Formula; Space group; Theory; Remark; Energy relative to the composition-weighted average of InGa4N5 and InB4N5 in their Cm forms [meV/atom]; Harmonic average of the effective mass of holes over crystal directions [mₑ]
InGa2B2N5; P1; PBEsol; doubtful: it relaxed to a cell whose proportions differ from the given one's by over 8%; 90.45; 1.177